Computed values

We ran HSE on CaBi2O4 (space group R-3m, No. 166) and found that its calculated least direct gap is 3.48 eV, its calculated band gap with spin-orbit coupling is 3.12 eV and its calculated least direct gap with spin-orbit coupling is 3.51 eV.

When LaRuPdGe2 (space group I-4m2, No. 119) is calculated with r²SCAN, the field gradient Vzz (La) is -5.61 ×10²¹ V/m², the field gradient's asymmetry (La) is 0.00, the quadrupole coupling size (La) is 27.9 MHz, the highest NQR line (La) is 5.99 MHz, the field gradient Vzz (Ru) is -5.36 ×10²¹ V/m² and the field gradient's asymmetry (Ru) is 0.00.

When Zr6NiAs2 (space group P-62m, No. 189) is calculated with r²SCAN, the reflectance (450 nm) is 48 %, the reflectance (550 nm) is 54 %, the reflectance (633 nm) is 53 % and the reflectance (650 nm) is 52 %.

When Sc2Au3In (space group P-3m1) is calculated with r²SCAN, the states at the Fermi level per eV per atom of its element (Sc 3d) is 0.88, the states at the Fermi level per eV per atom of its element (Au 5d) is 0.084, the states at the Fermi level per eV per atom of its element (In 5s) is 0.036 and the states at the Fermi level per eV per atom of its element (In 5p) is 0.45.